Computed values

* tetragonal titanium trialuminide (Al3Ti) (I4/mmm), anti-site disordering, D022 structure, long-range order parameter 0.75, where 1 is ordered and 0 random: PBEsol shortest distance from Ti to the nearest Ti 2.73 Å, shortest distance from Ti to the nearest Al 2.64 Å, shortest distance from Al to the nearest Al 2.68 Å
* TiSi2 (Cmcm), randomly placed Ti atoms on Si sites, 12.1 per 100 lattice sites, or 18% of the Si sites: PBEsol (remark: a cell changed shape, which a film might not allow) shortest distance from Ti to the nearest Ti 2.54 Å, shortest distance from Ti to the nearest Si 2.40 Å, shortest distance from Si to the nearest Si 2.33 Å